First-principles data

Compound, Symmetry, Case, Theory, Remark, Result
strontium tantalum oxide Sr2Ta2O7, "Cmcm, no. 63", "yttrium at the strontium position (12-fold site), 1 in every 8 substituted", r²SCAN, doubtful: the result may have an error that comes from the set-up or the analysis, "doped-site bond distance d_avg, averaged over the 12 nearest neighbours 2.734 Å"
Fe-Pd-Pt compound Fe4Pd2Pt3, "Fmm2, no. 42", -, GGA-PBEsol, -, formation energy -0.1 eV atom⁻¹
cesium lithium magnesium sulfide CsLiMgS2, "I-4m2, no. 119", "neutral cesium self-interstitial, 25-site supercell, all Δμ = 0 relative to the elemental phases", PET-OMat-S (machine-learned potential), -, ΔE_f 2.3 eV
niobium tungsten sulfide Nb2WS6, "C2/m, no. 12", "2D slab, 2 ML", HSE06+D3(BJ), -, calculated E_g 0.0 eV
A15 Mo3Ge, -, "lithium at the molybdenum position, 1 in every 24 substituted", r²SCAN, -, "unit-cell parameter a 4.932 Å; doped-site bond distance d_avg, averaged over the 14 nearest neighbours 2.846 Å; change in average atomic volume -0.495 %"
orthorhombic LaTiO3, "Pnma, no. 62", "scandium at the lanthanum position, 1 in every 8 substituted", HSE, "doubtful: the cells may differ in a second way, such as a distortion that only some of them made, so their differences needn't come from the stated change", substitutional energy 1.0 eV
W-Cr compound W3Cr, "Fm-3m, no. 225", "(110) surface plane, d_slab = 8.7 Å", vdW-DF-cx, -, vacuum work function 4.6 eV
MnNiSTe, "R3m, no. 160", "2D slab, 1-layer slab", LDA, doubtful: it includes the strain energy of another functional's geometry, formation energy -0.2 eV atom⁻¹
lanthanum palladium platinum antimonide La2Pd5Pt7Sb2, "Fmm2, no. 42", -, PET-MAD-S 1.6 (machine-learned potential), -, transverse sound velocity v_t of the polycrystalline aggregate 1.869 km s⁻¹; θ_D^el 240.3 K
Ca2Pt3PdSi4, C222, "neutral Pt interstitial, 30-atom cell", TPSS, -, "near-Fermi-level density of states (DOS, window half-width ≈ 0.4 eV) 0.413 states/eV per atom"
hafnium zirconium niobium nitride HfZr2NbN4, "R-3m, no. 166", "(11-20) surface plane, d_slab = 4.8 Å", optB88-vdW, -, vacuum work function 3.7 eV
hafnium tantalum selenide HfTaSe, "P4/nmm, no. 129", "tungsten at the tantalum position, 1 in every 8 substituted", rVV10, -, "near-Fermi-level density of states (DOS, window half-width ≈ 0.4 eV) 0.551 states/eV per atom"